When B2 FeCo is calculated with r2SCAN meta-GGA, the electronic density of states near the Fermi level (within about 0.2 eV) is 0.246 states/eV per atom, the average Fermi velocity is 7.766 10⁵ m/s, the spin polarization near E_F is 13.21 % and the highest spin moment of any atom is 3.212 Bohr magnetons. Measurements on FeCo (Pm-3m) find an ordered moment of 3 μB (B2, for Fe, ordered alloy, approximate value, polarised neutron diffraction). When SnSeTe (P63mc) is calculated with PBE+D3(BJ), the electronic density of states near the Fermi level (within about 0.2 eV) is 0.585 states/eV per atom. When orthorhombic CoIrRuTa (Pmmm) ((100) biaxial strain, ε = -1%) is calculated with r2SCAN meta-GGA, the electronic density of states near the Fermi level (within about 0.2 eV) is 0.738 states/eV per atom, the average Fermi velocity is 4.300 10⁵ m/s, the E_strain is 3.555 meV/atom and the half-trace of the in-plane stress tensor (compression negative) is -4.209 GPa. We ran r2SCAN meta-GGA on cubic HgMg3 (Pm-3m) (fixed Mg3In cell) and found that its electronic density of states near the Fermi level (within about 0.2 eV) is 0.375 states/eV per atom. When orthorhombic Ti2TaNbSi4 (Pmmm) is calculated with DFT (PBEsol), the electronic density of states near the Fermi level (within about 0.2 eV) is 0.463 states/eV per atom. When hexagonal TaMoS2Se2 (P-6m2) is calculated with optB88-vdW, the electronic density of states near the Fermi level (within about 0.2 eV) is 0.451 states/eV per atom. We ran DFT (PBEsol) on rock-salt ZrN (Fm-3m) (+2.25% uniaxial strain along [001], other dimensions held) and found that its electronic density of states near the Fermi level (within about 0.2 eV) is 0.338 states/eV per atom, its average Fermi velocity is 9.977 10⁵ m/s, its E_strain is 9.689 meV/atom and its uniaxial stress σ (positive in tension) is 11.42 GPa. When monoclinic MoZrS4 (P2/m) (4 GPa) is calculated with rev-vdW-DF2, the electronic density of states near the Fermi level (within about 0.2 eV) is 0.566 states/eV per atom. We ran WC on tetragonal TaNbC2 (P4/mmm) and found that its electronic density of states near the Fermi level (within about 0.2 eV) is 0.339 states/eV per atom and its average Fermi velocity is 8.461 10⁵ m/s. We ran DFT (PBEsol) on trigonal CrNbHfN3 (P3m1) (+1% [0001] uniaxial strain) and found that its electronic density of states near the Fermi level (within about 0.2 eV) is 0.354 states/eV per atom, its spin polarization near E_F is -6.91 %, its highest spin moment of any atom is 1.933 Bohr magnetons, its E_strain is 0.846 meV/atom and its uniaxial stress σ (positive in tension) is 3.012 GPa. We ran rSCAN on orthorhombic GeSiCSn (Pmm2) and found that its electronic density of states near the Fermi level (within about 0.2 eV) is 0.247 states/eV per atom and its average Fermi velocity is 8.854 10⁵ m/s. When Cd2LiGe (F-43m) is calculated with r2SCAN+D3(BJ), the electronic density of states near the Fermi level (within about 0.2 eV) is 0.347 states/eV per atom and the average Fermi velocity is 10.04 10⁵ m/s. We ran TPSS on hexagonal Pt2Ge (P63/mmc) and found that its electronic density of states near the Fermi level (within about 0.2 eV) is 0.512 states/eV per atom. When LiCuF2 (P4/mmm) is calculated with DFT (PBEsol) (remark: doubtful), the electronic density of states near the Fermi level (within about 0.2 eV) is 0.177 states/eV per atom. We ran SCAN on trigonal WTaCN (P3m1) and found that its electronic density of states near the Fermi level (within about 0.2 eV) is 0.074 states/eV per atom. When trigonal AuAg2Cl3 (P-3m1) is calculated with DFT (PBE) (remark: doubtful), the electronic density of states near the Fermi level (within about 0.2 eV) is 0.034 states/eV per atom. We ran DFT (PBE) on orthorhombic ZrSc2As2S2 (Pmmm) and found that its electronic density of states near the Fermi level (within about 0.2 eV) is 0.394 states/eV per atom. When trigonal MoWN2 (P3m1) (+3.6% [11-20] uniaxial strain) is calculated with DFT (PBE), the electronic density of states near the Fermi level (within about 0.2 eV) is 0.353 states/eV per atom, the E_strain is 19.68 meV/atom and the uniaxial stress σ (positive in tension) is 16.29 GPa. When Sn4SSe3 (Pmm2) (on the lattice of Zn4SSe3) is calculated with DFT-LDA, the electronic density of states near the Fermi level (within about 0.2 eV) is 0.411 states/eV per atom. We ran DFT (PBE) on CoFeN2 (P-4m2) (+2.4% biaxial strain in the (001) plane, other dimensions held) and found that its electronic density of states near the Fermi level (within about 0.2 eV) is 0.682 states/eV per atom, its average Fermi velocity is 3.198 10⁵ m/s, its E_strain is 18.34 meV/atom and its half-trace of the in-plane stress tensor (compression negative) is 11.87 GPa. When hexagonal TaMoS4 (P-6m2) is calculated with r2SCAN meta-GGA, the electronic density of states near the Fermi level (within about 0.2 eV) is 0.391 states/eV per atom. When Au (Fm-3m) is calculated with DFT (PBE), the electronic density of states near the Fermi level (within about 0.2 eV) is 0.294 states/eV per atom, the average Fermi velocity is 13.23 10⁵ m/s, the Voigt–Reuss–Hill shear modulus is 19.25 GPa, the Hill-averaged Young's modulus is 55.20 GPa, the elastic constant C11 is 153.5 GPa and the elastic constant C12 is 131.2 GPa. Measurements on it find a shear modulus of 27 GPa (polycrystal, pure, annealed), a Young's modulus of 78 GPa (293 K), a C11 of 186 GPa (fcc, single crystal, 298 K) and a C12 of 157 GPa (single crystal, 298 K, adiabatic). We ran DFT (PBE) on hexagonal TiHfN2 (P-6m2) and found that its electronic density of states near the Fermi level (within about 0.2 eV) is 0.281 states/eV per atom and its average Fermi velocity is 4.024 10⁵ m/s. When trigonal Sn2S2SeTe (P3m1) (+2% (0001) biaxial strain, out-of-plane dimension fixed) is calculated with RPBE+D3, the electronic density of states near the Fermi level (within about 0.2 eV) is 0.237 states/eV per atom. When TaWC2 (R-3m) (-4.5% biaxial strain in the (10-10) plane) is calculated with DFT (PBEsol), the electronic density of states near the Fermi level (within about 0.2 eV) is 0.394 states/eV per atom, the average Fermi velocity is 6.919 10⁵ m/s, the E_strain is 98.23 meV/atom and the half-trace of the in-plane stress tensor (compression negative) is -34.49 GPa. When tetragonal Co3Rh3MoTi (P4mm) ((001) biaxial strain, ε = +0.8%) is calculated with SCAN, the electronic density of states near the Fermi level (within about 0.2 eV) is 0.630 states/eV per atom. We ran DFT (PBEsol) on rhombohedral SnGaAs2 (R-3m) (7.5 GPa) and found that its electronic density of states near the Fermi level (within about 0.2 eV) is 0.366 states/eV per atom. We ran DFT (PBE) on cubic Ni2CoMn (F-43m) and found that its electronic density of states near the Fermi level (within about 0.2 eV) is 1.542 states/eV per atom, its average Fermi velocity is 1.410 10⁵ m/s, its spin polarization near E_F is -46.19 % and its highest spin moment of any atom is 2.982 Bohr magnetons. We ran DFT (PBE) on rocksalt VC (Fm-3m) and found that its electronic density of states near the Fermi level (within about 0.2 eV) is 0.577 states/eV per atom, its average Fermi velocity is 4.592 10⁵ m/s, its Voigt–Reuss–Hill shear modulus is 210.8 GPa, its Hill-averaged Young's modulus is 513.8 GPa, its elastic constant C11 is 643.7 GPa and its elastic constant C12 is 135.0 GPa. As measured, it has a shear modulus of 159 GPa and a Young's modulus of 421.69 GPa (293 K). We ran DFT (PBEsol) on tetragonal Zn4Mn3Cr (P4/mmm) (remark: not the ground state; doubtful) and found that its electronic density of states near the Fermi level (within about 0.2 eV) is 0.491 states/eV per atom and its spin polarization near E_F is -26.05 %. When tetragonal BaC2 (I4/mmm) (fixed CaC2 cell) is calculated with r2SCAN meta-GGA (remark: doubtful), the electronic density of states near the Fermi level (within about 0.2 eV) is 0.114 states/eV per atom. When YTaReZn (F-43m) is calculated with r2SCAN meta-GGA, the electronic density of states near the Fermi level (within about 0.2 eV) is 0.643 states/eV per atom and the average Fermi velocity is 3.401 10⁵ m/s.